Computed values

crystal & space group & case & theory & D(E) averaged from about 0.4 eV below to about 0.4 eV above E$_F$ [states/eV per atom] \\
\hline
MgNiSi & P4/nmm, No. 129 & aluminum-on-nickel substitution (Al$_{Ni}$), 1 in 8 & DFT (PBEsol) & 0.460 \\